DFT results

Within HSE06 ΔSCF on r²SCAN geometries, La on Hf's site next to interstitial H in HfSiO4 (I41/amd) (charge 0, atom: O with 1 Si at 1.60 Å, 1 Hf at 2.15 Å and 1 La at 2.29 Å, 2.3 Å from the defect) (remark: such values missed their lab check) is found to have a core-level O 1s binding-energy shift (relative to the perfect crystal) of -0.45 eV.
Within HSE06 ΔSCF on r²SCAN geometries, an O atom (neighbours Ga at 1.88 Å (which has 4 O), Zn at 1.98 Å (4 O), Zn at 2.04 Å (4 O), In at 2.48 Å (6 O)) in amorphous indium gallium zinc oxide with an atomic ratio of In:Ga:Zn = 1:2:1 (pristine structure from quench run 6) (remark: not checked against measurements; a learned potential made the glass) is found to have a core-level O 1s binding-energy shift (relative to its element's mean in the defect-free film) of -0.01 eV.
Within LAK ΔSCF on r²SCAN geometries, an O atom (neighbours Ga at 2.03 Å (which has 5 O), Zn at 2.03 Å (4 O), Zn at 2.07 Å (4 O), Zn at 2.12 Å (4 O)) in amorphous gallium zinc oxide with an atomic Ga:Zn ratio of 1:5 (pristine structure from quench run 6) (remark: not checked against measurements; a learned potential made the glass) is found to have a core-level O 1s binding-energy shift (relative to its element's mean in the defect-free film) of -0.02 eV.
Within r²SCAN ΔSCF, an O atom (neighbours Ga at 1.82 Å (which has 4 O), Ga at 1.86 Å (4 O), Zn at 2.03 Å (4 O)) in amorphous Ga-Zn oxide (Ga:Zn = 5:1) (defect-free, quenched sample 8) (remark: not checked against measurements; a learned potential made the glass) is found to have a core-level O 1s binding-energy shift (relative to its element's mean in the defect-free film) of 0.10 eV.
An O atom (bonded to 3 Hf at 2.09 to 2.17 Å; 4.8 Å from the defect's centre; 3.3 Å into the amorphous HfO2 from the SiO2/HfO2 interface nearest the channel's upper face) at an O vacancy (charge 0; 2.7 Å into the amorphous HfO2 from the SiO2/HfO2 interface nearest the channel's upper face) in a stack of HfO₂/SiO₂/(001) Si heterostructure was studied in r²SCAN ΔSCF on HSE06 geometries (remark: atoms' shifts narrowly missed their lab check; one small model of the interface; includes this model's interface dipole), where its core-level O 1s binding-energy shift (relative to the mean line inside the amorphous SiO2 on the channel's upper face without the defect) equals -1.64 eV.
An O atom (in C6H14O3V; bonded to C and V; accepting an H bond from O; one of 2 alike) of the adsorbed product of the step O-H* + VO(OiPr)3 → O-VO(OiPr)2* + iPrOH on hydroxylated α-Al2O3(0001), with 15.3 bridging OH per nm² (coverage 0.73 per nm²) was studied in r²SCAN ΔSCF on r²SCAN+rVV10 geometries (remark: not checked against measurements; the product may have lower forms), where its core-level O 1s binding-energy shift (relative to O bonded to C and V in gaseous VO(OiPr)3) equals -0.82 eV, its initial-state part of the O 1s shift (relative to O bonded to C and V in gaseous VO(OiPr)3) equals -0.04 eV and its final-state (screening) part of the O 1s shift (relative to O bonded to C and V in gaseous VO(OiPr)3) equals -0.78 eV.
Within r²SCAN ΔSCF on HSE06 geometries, an O atom (bonded to 1 H at 0.99 Å, 1 Al at 1.75 Å and 1 In at 2.17 Å; bonded to the added H; 0.7 Å into the amorphous In3GaZn2O8 from the interface) at an O vacancy with added H (charge +3; 1.2 Å into the amorphous In3GaZn2O8 from the interface) in a stack of Al₂O₃ on In₃GaZn₂O₈ (both amorphous) (remark: atoms' shifts narrowly missed their lab check; one small model of the interface; includes a wider rearrangement of the stack; atoms move off their sites; the passivant doesn't stay bonded at the defect) is found to have a core-level O 1s binding-energy shift (relative to the mean line inside the amorphous In3GaZn2O8 without the defect) of 3.45 eV.
Within HSE06 ΔSCF on r²SCAN geometries, an O atom (neighbours Zn at 1.91 Å (which has 4 O), In at 2.08 Å (6 O), In at 2.13 Å (6 O)) in amorphous In-Zn oxide (In:Zn = 1:5) (defect-free, quenched sample 5) (remark: not checked against measurements; a learned potential made the glass) is found to have a core-level O 1s binding-energy shift (relative to its element's mean in the defect-free film) of -0.49 eV.
An O atom (bonded to 2 Si at 1.59 to 1.60 Å with an angle of 139°; 4.8 Å from the defect's centre; 3.5 Å into the amorphous SiO2 from the interface at the C face (000-1) of 4H-SiC) at an O vacancy (charge 0; 4.3 Å into the amorphous SiO2 from the interface at the C face (000-1) of 4H-SiC) in a stack of nitrided SiO2 on the polar faces of 4H-SiC was studied in HSE06 ΔSCF (remark: atoms' shifts narrowly missed their lab check; one small model of the interface), where its core-level O 1s binding-energy shift (relative to the same atom without the defect) equals -0.01 eV.
An O atom (bonded to 2 Si at 1.64 to 1.66 Å with an angle of 123°; 2.8 Å from the defect's centre; 3.2 Å into the amorphous SiO2 from the electrode's outer plane) at N on O's site (1.5 Å outside the electrode's outer plane) in a stack of amorphous SiO2 between Mo(110) electrodes with 1.8 more O per nm² was studied in LAK ΔSCF on r²SCAN geometries (remark: atoms' shifts narrowly missed their lab check; one small model of the interface; the stack has a lower, rebuilt form), where its core-level O 1s binding-energy shift (relative to the same atom without the defect) equals -0.30 eV.
Within PBEsol ΔSCF on HSE06+D3(BJ) geometries, an O atom (bonded to 2 Al at 1.72 to 1.74 Å with an angle of 119°; 3.1 Å from the defect's centre; 1.6 Å into the amorphous Al2O3 from the interface) at an O dangling bond (backed by two Al) (charge -1; 1.1 Å into the amorphous Al2O3 from the interface) in a stack of a-Al₂O₃/ML-MoS₂ (remark: atoms' shifts narrowly missed their lab check; one small model of the interface; includes a wider rearrangement of the stack) is found to have a core-level O 1s binding-energy shift (relative to the same atom without the defect) of -0.98 eV, an initial-state part of the O 1s shift (relative to the same atom without the defect) of -0.93 eV and a final-state (screening) part of the O 1s shift (relative to the same atom without the defect) of -0.05 eV.
An O atom (bonded to 1 H at 0.97 Å, 1 Ga at 1.99 Å, 1 Zn at 2.17 Å and 1 In at 2.20 Å; bonded to the added H; 3.2 Å into the amorphous InGaZnO4 from the interface) at Cu on Ga's site with added H (charge 0; spin moment 1 μB; 3.6 Å into the amorphous InGaZnO4 from the interface) in a stack of atomistic model 2 of the all-amorphous SiO₂-on-InGaZnO₄ stack was studied in PBEsol ΔSCF on HSE06 geometries (remark: atoms' shifts narrowly missed their lab check; one small model of the interface; the mean of any spin-split line; a lower structure may be missing), where its core-level O 1s binding-energy shift (relative to the mean line inside the amorphous InGaZnO4 without the defect) equals 1.60 eV.
An O atom (neighbours Ga at 1.83 Å (which has 4 O), Zn at 1.92 Å (4 O), In at 2.12 Å (5 O); 2.49 Å from the defect) at an O vacancy with one H 2.4 Å away (charge -1; as H on metal; the missing O was bonded to 1 In, 1 Ga and 2 Zn; the metals nearest to the vacant site are In at 1.7 Å, In at 1.9 Å, Ga at 2.5 Å, In at 2.5 Å and In at 3.4 Å) in amorphous indium gallium zinc oxide with an atomic ratio of In:Ga:Zn = 3:2:1 was studied in HSE06 ΔSCF on r²SCAN geometries (remark: not checked against measurements; a learned potential made the glass; it may ionize in a larger cell; metals trap two of the electrons, and in HSE06 such forms are almost never as stable as charge +1; without the cell's charged background, about 0.2 eV higher per unit of positive charge), where its core-level O 1s binding-energy shift (relative to its element's mean in the defect-free film) equals -0.55 eV.
An O atom (of a hydroxyl; neighbours Zn at 2.07 Å (which has 5 O), In at 2.25 Å (5 O), In at 2.26 Å (4 O); H at 0.993 Å; 0.99 Å from the defect) at interstitial H (charge -1; as a hydroxyl; nearest metals Zn at 2.4 Å, Zn at 2.4 Å, Zn at 2.4 Å, Zn at 2.4 Å and In at 2.5 Å) in amorphous indium zinc oxide with an atomic In:Zn ratio of 1:2 was studied in r²SCAN ΔSCF (remark: a learned potential made the glass; it may ionize in a larger cell; metals trap two of the electrons, and in HSE06 such forms are almost never as stable as charge +1; without the cell's charged background, about 0.2 eV higher per unit of positive charge), where its core-level O 1s binding-energy shift (relative to its element's mean in the defect-free film) equals 1.33 eV.
Within LAK ΔSCF on r²SCAN geometries, an O atom (neighbours Ga at 1.85 Å (which has 4 O), Ga at 1.90 Å (4 O), Ga at 1.92 Å (5 O); 3.09 Å from the defect) at an O vacancy holding one H (charge -1; as H on metal; the missing O was bonded to 3 Ga; nearest metals Ga at 1.8 Å, Ga at 1.8 Å, Ga at 2.6 Å, Ga at 3.4 Å and Ga at 3.5 Å) in amorphous indium gallium oxide with an atomic In:Ga ratio of 1:5 (remark: not checked against measurements; a learned potential made the glass; metals trap two of the electrons, and in HSE06 such forms are almost never as stable as charge +1; includes a lasting rearrangement of the glass; without the cell's charged background, about 0.2 eV higher per unit of positive charge) is found to have a core-level O 1s binding-energy shift (relative to its element's mean in the defect-free film) of -0.13 eV.
Within LAK ΔSCF on r²SCAN geometries, an O atom (of a hydroxyl; neighbours Zn at 2.03 Å (which has 5 O), Zn at 2.19 Å (3 O), Zn at 2.19 Å (5 O); H at 0.977 Å; 0.98 Å from the defect) at interstitial H (charge -1; as a hydroxyl; nearest metals Zn at 2.5 Å, Zn at 2.6 Å, Zn at 2.7 Å, Zn at 2.7 Å and Zn at 2.8 Å) in amorphous indium zinc oxide with an atomic In:Zn ratio of 1:3 (remark: a learned potential made the glass; it may ionize in a larger cell; metals trap two of the electrons, and in HSE06 such forms are almost never as stable as charge +1; includes a lasting rearrangement of the glass; without the cell's charged background, about 0.2 eV higher per unit of positive charge) is found to have a core-level O 1s binding-energy shift (relative to its element's mean in the defect-free film) of 1.14 eV.
An O atom (bonded to 1 Si at 1.63 Å and 2 Ga at 1.93 to 2.06 Å; 1.8 Å from the defect's centre; 0.6 Å into the amorphous SiO2 from the interface at the metal face (0001) of Al0.25Ga0.75N) at a Ga dangling bond (backed by three N) with added F (charge 0; at the interface at the metal face (0001) of Al0.25Ga0.75N) in a stack of SiO₂ on polar Al₀.₂₅Ga₀.₇₅N surfaces was studied in PBEsol ΔSCF on HSE06 geometries (remark: atoms' shifts narrowly missed their lab check; one small model of the interface; the passivant doesn't stay bonded at the defect; the defect has rebonded away from its first site), where its core-level O 1s binding-energy shift (relative to the mean line inside the amorphous SiO2 without the defect) equals -0.74 eV, its initial-state part of the O 1s shift (relative to the mean line inside the amorphous SiO2 without the defect) equals 0.39 eV and its final-state (screening) part of the O 1s shift (relative to the mean line inside the amorphous SiO2 without the defect) equals -1.13 eV.
Within PBEsol ΔSCF on HSE06 geometries, an O atom (bonded to 3 Al at 1.77 to 1.86 Å; 3.3 Å from the defect's centre; 2.4 Å into the amorphous Al2O3 from the interface) at an O vacancy with added 2 H (charge +2; 0.9 Å into the amorphous InGa3Zn2O8 from the interface) in a stack of Al₂O₃ on InGa₃Zn₂O₈ (both amorphous) (remark: atoms' shifts narrowly missed their lab check; one small model of the interface; includes a wider rearrangement of the stack) is found to have a core-level O 1s binding-energy shift (relative to the mean line inside the amorphous Al2O3 without the defect) of 1.25 eV, an initial-state part of the O 1s shift (relative to the mean line inside the amorphous Al2O3 without the defect) of 1.17 eV and a final-state (screening) part of the O 1s shift (relative to the mean line inside the amorphous Al2O3 without the defect) of 0.08 eV.
An O atom (bonded to 1 H at 0.98 Å and 2 Hf at 2.09 to 2.31 Å; bonded to the added H; 4.1 Å into the amorphous HfO2 from the interface) at an O vacancy with added 2 H (charge +4; 5.3 Å into the amorphous HfO2 from the interface) in a stack of amorphous HfO2 on amorphous InGaZnO4 was studied in HSE06 ΔSCF (remark: atoms' shifts narrowly missed their lab check; one small model of the interface; includes a wider rearrangement of the stack; the passivant doesn't stay bonded at the defect), where its core-level O 1s binding-energy shift (relative to the same atom without the defect) equals 2.33 eV.
Within r²SCAN ΔSCF, an O atom (neighbours Zn at 1.95 Å (which has 5 O), Zn at 1.97 Å (4 O), Zn at 2.09 Å (4 O), In at 2.12 Å (5 O)) in amorphous indium gallium zinc oxide with an atomic ratio of In:Ga:Zn = 1:4:1 (pristine structure from quench run 4) (remark: not checked against measurements; a learned potential made the glass) is found to have a core-level O 1s binding-energy shift (relative to its element's mean in the defect-free film) of -0.43 eV.
A nearest-neighbor Hᵢ–Ge_Ga pair in β-Ga₂O₃ (charge 0, on the Ga site with 4 O at 1.84 to 1.87 Å, atom: O with 1 Ge at 1.85 Å and 2 Ga at 1.87 to 2.03 Å, 1.9 Å from the defect) was studied in r²SCAN ΔSCF (remark: such values missed their lab check), where its core-level O 1s binding-energy shift (relative to the same site in the perfect crystal) equals 0.22 eV, its core-level O 1s binding-energy shift (relative to the mean over O's sites in the perfect crystal) equals 0.34 eV, its initial-state part of the O 1s shift (relative to the same site in the perfect crystal) equals 0.35 eV and its final-state (screening) part of the O 1s shift (relative to the same site in the perfect crystal) equals -0.13 eV.
Within r²SCAN ΔSCF on r²SCAN+rVV10 geometries, an O atom (bonded to H and P; donating an H bond to O; O-P 1.53 Å) of intact adsorbed BuPO3H2 on hydroxylated anatase TiO₂ (001) facet with 4.7 singly coordinated OH groups per nm² (θ = 0.78 nm⁻²) (remark: not checked against measurements; the real surface's full reconstruction is left out) is found to have a core-level O 1s binding-energy shift (relative to O bonded to H and P in gaseous BuPO3H2) of -1.58 eV, an initial-state part of the O 1s shift (relative to O bonded to H and P in gaseous BuPO3H2) of 0.03 eV and a final-state (screening) part of the O 1s shift (relative to O bonded to H and P in gaseous BuPO3H2) of -1.61 eV.
An O atom (neighbours Zn at 1.88 Å (which has 4 O), Zn at 1.89 Å (4 O), Zn at 1.92 Å (3 O), Zn at 2.37 Å (4 O); 2.66 Å from the defect) at interstitial H (charge -1; as H on metal; nearest metals Zn at 1.7 Å, Zn at 1.7 Å, Zn at 3.1 Å, Zn at 3.1 Å and Zn at 3.3 Å) in amorphous indium gallium zinc oxide with an atomic ratio of In:Ga:Zn = 1:3:6 was studied in r²SCAN ΔSCF (remark: not checked against measurements; a learned potential made the glass; usually not the lowest form at this charge; without the cell's charged background, about 0.2 eV higher per unit of positive charge), where its core-level O 1s binding-energy shift (relative to its element's mean in the defect-free film) equals -0.94 eV.
Within r²SCAN ΔSCF, an O atom (neighbours Zn at 1.96 Å (which has 4 O), In at 2.18 Å (5 O), In at 2.19 Å (6 O), In at 2.20 Å (5 O); 2.42 Å from the defect) at an O vacancy (charge +2; the missing O was bonded to 2 In and 2 Zn; nearest metals Zn at 2.1 Å, In at 2.4 Å, Zn at 2.5 Å, In at 2.7 Å and In at 3.2 Å) in amorphous indium zinc oxide with an atomic In:Zn ratio of 2:1 (remark: not checked against measurements; a learned potential made the glass; without the cell's charged background, about 0.2 eV higher per unit of positive charge) is found to have a core-level O 1s binding-energy shift (relative to its element's mean in the defect-free film) of 0.17 eV.